Calculated properties

HSE06 ΔSCF on r2SCAN+rVV10 geometries run on non-crystalline InGaZnO₄ carrying 6.9 OH per nm² of surface, surface O atom (bonded to 3 Ga; 2.6 Å below the adsorbate-free surface's top heavy atom) beside intact adsorbed AlMe2Cl, coverage 0.86 per nm² (remark: its lab check passed, but had no case like this; one small patch, and a learned potential made the glass; the surface is metastable, as it has a lower form; a bond of the surface opens) finished: O 1s core ionization energy (relative to the vacuum level of the surface with no adsorbate, calibrated using one experimental peak) = 535.02 eV, O 1s binding energy shift relative to the substrate peak = 0.48 eV
CCSD(T)//PBE0-D3(BJ) run on the gas-phase reaction NbCl4(NMe2) → NbCl4 + NMe2 (remark: not checked against measurements) finished: BDE_298 = 254.6 kJ/mol
RPBE//rev-vdW-DF2 run on SiBr₂I₂* → SiBrI₂* + Br* on the Si-terminated (101̄1) surface of hexagonal MoSi₂ (remark: the surface itself rearranges; the reactant is unbound in this method, so this means little) finished: E_a from the adsorbed reactant = 0.78 eV
RPA+rSE@PBEsol//r2SCAN+rVV10 run on SiCl4 adsorbed on chlorinated monoclinic HfO2(-111), with 2.3 terminal Cl and 6.9 bridging Cl per nm², coverage 0.76 per nm², intact (remark: not checked against measurements) finished: adsorbate binding energy E_b (more negative = stronger binding) = -0.35 eV
RPBE on rescaled rev-vdW-DF2 geometries run on Rh in place of one Ni atom 0.7 Å below the Si-terminated NiSi2(111) surface (remark: the same calculation in rev-vdW-DF2 missed its lab check on pure metals) finished: substitution energy ΔE_sub (Rh source: solid Rh, Ni sink: bulk ferromagnetic Ni) = -0.55 eV, E_segr from a like site at 3.8 Å depth to this site (negative if exothermic) = 0.11 eV
vdW-DF2 run on SiMe3(OMe) adsorbed on TiN(111), with a full layer of O in the places of the next N, coverage 1.08 per nm², intact (remark: not checked against measurements; an idealized termination; a bond of the surface opens) finished: adsorbate binding energy E_b (more negative = stronger binding) = -1.35 eV
harmonic transition-state theory on RPBE//rev-vdW-DF2 run on elementary step cyclo[CH₂CH₂CH₂CHCH]* → cyclo[CH₂CH₂CHCHCH]* + H* on the Al/Ir-terminated IrAl(110) surface finished: log10(k_1/s⁻¹), forward step, T = 200 °C = 4.8, log10(k_1/s⁻¹), forward step, T = 300 °C = 6.3, log10(k_1/s⁻¹), forward step, T = 400 °C = 7.4, log₁₀(k_−1/s⁻¹), reverse step, per site with θ = 1 for each reacting adsorbate, T = 300 °C = 4.9, log₁₀ of the surface reaction probability per collision from the gas phase at 300 °C = -9.7
HSE06-D3(BJ)//r2SCAN+rVV10 run on hydrogen-covered silicon (111) surface, reaction SiHSiH3(g) + H* → SiH2(SiH3)* (insertion in a surface bond) at a surface Si atom, 1.15 nm² cell (remark: not checked against measurements; a structure isn't fully relaxed) finished: energy of the product relative to the separated reactants = -3.17 eV
rev-vdW-DF2//r2SCAN+rVV10 run on amorphous Si₂N₂O substrate exposing 1.7 NH₂, 3.4 OH and 3.4 NH sites per square nanometer, reaction O-H* + GeH4 → O-GeH3* + H2, 1.18 nm² cell (remark: r2SCAN+rVV10 missed its lab check on barriers; its edge-sharing tetrahedra may be unusually reactive; one patch of a glass that a learned potential made; the slab has a lower form) finished: surface reaction barrier starting from the adsorbed state = 1.48 eV, transition-state energy relative to the separated reactants = 1.24 eV
transition-state theory on rev-vdW-DF2//r2SCAN+rVV10 (no better than guessing on published processes) run on clean Pt(111) vs. amorphous SiO₂ with 4.1 OH/nm², initial uptake of HfCl4 after the inhibitor butanethiol (100 Pa; a layer with a one-molecule gap in each cell wherever it stays), precursor at 10 Pa (remark: this method missed its lab check on sticking probabilities; first steps on ideal surfaces, not a film's selectivity; one patch of a glass that a learned potential made; the limits are for a further step that takes 1 s or no time; the slab has a lower form; this approach missed its lab check on selectivity; uptake on Pt(111) is rough) finished: lower limit of log_10[R_uptake(Pt(111))/R_uptake(SiO₂)] at 150 °C = -10.3, lower limit of log_10[R_uptake(Pt(111))/R_uptake(SiO₂)] at 250 °C = -11.0, lower limit of log_10[R_uptake(Pt(111))/R_uptake(SiO₂)] at 350 °C = -11.2, upper limit of log10(R_Pt(111)/R_SiO₂) for uptake at 150 °C = -0.5, upper limit of log10(R_Pt(111)/R_SiO₂) for uptake at 250 °C = -0.5, upper limit of log10(R_Pt(111)/R_SiO₂) for uptake at 350 °C = -0.1
HSE06 run on low quartz (SiO₂), pair made of hydrogen in an interstitial position and a nitrogen-for-oxygen substitution, charge -1, spin 1/2, about C1 symmetry, nucleus: O with 2 Si at 1.59 to 1.66 Å, 2.58 Å from the atom with the most spin (remark: this charge is never the stable one) finished: oxygen-17 hyperfine interaction tensor eigenvalue closest to zero = -139 MHz, intermediate-magnitude principal value of the ¹⁷O hyperfine tensor = -140 MHz, principal component of A(¹⁷O) with the largest absolute value = -156 MHz, A_iso^core(¹⁷O) = 1.52 MHz
rev-vdW-DF2 run on Hf_W point defect in suspended monolayer 2H-WSe₂ (remark: not checked against measurements) finished: formation energy of the neutral defect relative to bulk hcp Hf and bulk bcc W = -0.73 eV
scalar-relativistic MP2 run on neutral O atom interacting with a neutral Sn atom in vacuum, lowest electronic state found, classical scattering by the repulsive part of the potential, by centre-of-mass energy (remark: not checked against measurements) finished: momentum transfer cross-section σ_mt at a collision energy of 100 eV = 3.07 Å², momentum transfer cross-section σ_mt at a collision energy of 300 eV = 1.80 Å², momentum transfer cross-section σ_mt at a collision energy of 1000 eV = 0.891 Å², momentum transfer cross-section σ_mt at a collision energy of 3000 eV = 0.405 Å²
r2SCAN ΔSCF on r2SCAN+rVV10 geometries run on zinc-blende ZnS(110), with one H2S for each top Zn, a third of them split into SH and H, Hf atom (in C6H18HfN3; bonded to 3 N, and to 2 S of the surface) of the adsorbed product of the step S-H* + Hf(NMe2)4 → S-Hf(NMe2)3* + HNMe2, coverage 0.82 per nm² (remark: not checked against measurements; the surface is metastable, as it has a lower form; the product may have lower forms; less sure for a transition metal in a compound) finished: Hf 4f7/2 binding energy shift relative to Hf bonded to 4 N in gas-phase Hf(NMe2)4 = -0.15 eV, initial-state part of the Hf 4f7/2 shift (relative to Hf bonded to 4 N in gaseous Hf(NMe2)4) = 0.92 eV, final-state (screening) part of the Hf 4f7/2 shift (relative to Hf bonded to 4 N in gaseous Hf(NMe2)4) = -1.07 eV
optB88-vdW//rev-vdW-DF2 run on CO* on Al-terminated Al₃Ta(110) (remark: the same calculation in rev-vdW-DF2 missed its lab check on binding energies) finished: Gibbs adsorption energy within the harmonic approximation at 200 °C and 10 Pa = 0.25 eV, Gibbs adsorption energy within the harmonic approximation at 300 °C and 10 Pa = 0.48 eV, Gibbs adsorption energy within the harmonic approximation at 400 °C and 10 Pa = 0.71 eV
r2SCAN-D4/SMD//B3LYP-D4 run on aqueous cleavage of the In-O bond of In(OH)2(H2O)-OZn(OH)(H2O)2 (a cluster model of an oxide of In, Ga, Zn or Sn, such as IGZO or ITO) by acid hydrolysis with H3O⁺, 3 further explicit waters, etchant at 1 mol/L, hydrolysis (remark: this method missed its lab check; includes the metal's uptake of water; the metal may hold too few waters; forms with a further bridge, which can be much lower, were left out) finished: relative Gibbs energy of the pre-reactive complex (25 °C, separated reactants as zero) = -51.3 kJ/mol, relative Gibbs free energy of the In–O cleavage TS at 25 °C (separated reactants = 0) = -5.8 kJ/mol, Gibbs free energy of the product complex relative to the separated reactants at 25 °C = -28.1 kJ/mol
PBEsol run on In in #139, body-centred tetragonal structure, in tension along [001], other stresses relaxed (remark: in r2SCAN the structure is unstable, or nearly so, even before it's strained) finished: true stress in tension at 1% strain = 0.11 GPa, true stress in tension at 2.5% strain = 0.34 GPa, true stress in tension at 5% strain = 0.84 GPa, true stress in tension at 7.5% strain = 1.39 GPa, true stress in tension at 10% strain = 1.98 GPa, true stress in tension at 12.5% strain = 2.59 GPa
HSE06 on r2SCAN geometries run on a-InGaZnO (In:Ga:Zn = 1:3:2), Ga atom (bonded to 5 O; 3.13 Å from the defect) at interstitial H (charge -1; as a hydroxyl; nearest metals Zn at 2.4 Å, Zn at 2.5 Å, Zn at 2.8 Å, In at 2.9 Å and Ga at 2.9 Å) (remark: such values missed their lab check; a learned potential made the glass; metals trap two of the electrons, and in HSE06 such forms are almost never as stable as charge +1; the sign means little, as η is near 1) finished: nuclear quadrupole coupling constant C_Q of ⁷¹Ga = -15.2 MHz
HSE06 on r2SCAN geometries run on extra molybdenum atom in CH₂-bridged organosilicate glass (SiCOH) with a CH₂ bridge fraction of 0.25, charge +2, Fermi level at mid-gap, mean over cells' lowest sites (remark: not checked against measurements; the glass is a bond-switching model) finished: solution energy with a gas-phase Mo atom as reference = 0.39 eV
r2SCAN-D4/SMD//B3LYP-D4 run on the aqueous cleavage of the Si-O bond of Si(OH)2-O in the ring Si(OH)2O(Si(OH)2O) (a cluster model of strained SiO2) by HF, 3 further explicit waters, etchant at 1 mol/L, associative path (remark: this method missed its lab check) finished: relative Gibbs energy of the pre-reactive complex (25 °C, separated reactants as zero) = 6.0 kJ/mol, ΔG‡(TS1) vs. separated reactants (Si–F formation + H transfer, 25 °C) = 18.0 kJ/mol, ΔG of the adduct intermediate with respect to the separate reactants at 25 °C = -26.3 kJ/mol, Gibbs free energy of the product complex relative to the separated reactants at 25 °C = -98.0 kJ/mol
HSE06 on r2SCAN geometries run on amorphous Ga-Zn oxide (Ga:Zn = 1:5), O atom (bonded to 1 Ga and 2 Zn; 2.87 Å from the defect) at an O vacancy holding one H (charge -1; as H on metal; the missing O was bonded to 1 Ga and 3 Zn; nearest metals Zn at 1.4 Å, Zn at 1.9 Å, Zn at 2.0 Å, Ga at 2.3 Å and Zn at 3.3 Å) (remark: such values missed their lab check; a learned potential made the glass; it may ionize in a larger cell; metals trap two of the electrons, and in HSE06 such forms are almost never as stable as charge +1; the sign means little, as η is near 1) finished: electric quadrupole coupling constant C_Q of the O-17 nucleus = 4.67 MHz
B3LYP-D4/C-PCM run on the aqueous cleavage of the Ge-Ge bond of GeH(GeH3)2-GeH3 (a cluster model of germanium) by HF, 3 further explicit waters, etchant at 1 mol/L, direct path with no adduct (remark: this method missed its lab check; ωB97M-V's barriers for Ge and SiGe are far above those from measured etch rates) finished: Gibbs energy change at 25 °C on going from the structure at the foot of the ωB97M-V barrier to the one at its top = 172.0 kJ/mol
HSE06 ΔSCF on r2SCAN geometries run on amorphous In-Ga-Zn oxide (In:Ga:Zn = 3:1:1), Ga atom (with a share of the trapped electrons; neighbours O at 1.87, 1.91 and 1.92 Å; nearest metal In at 2.66 Å; 1.61 Å from the defect) at an O vacancy (charge 0; the missing O was bonded to 3 In and 1 Ga; nearest metals Ga at 1.6 Å, In at 1.8 Å, In at 2.4 Å, In at 2.7 Å and In at 3.4 Å) (remark: not checked against measurements; a learned potential made the glass) finished: Ga 2p BE shift vs. mean Ga BE of the defect-free film = -0.27 eV
r2SCAN+rVV10 run on clean beta-phase Ga₂O₃(010) substrate after SiH₂Cl₂ adsorption, coverage 0.73 per nm², intact (remark: not checked against measurements; the surface is metastable, as it has a lower form; at best metastable, as a reacted form is lower in r2SCAN+rVV10) finished: adsorbate binding energy E_b (more negative = stronger binding) = -2.14 eV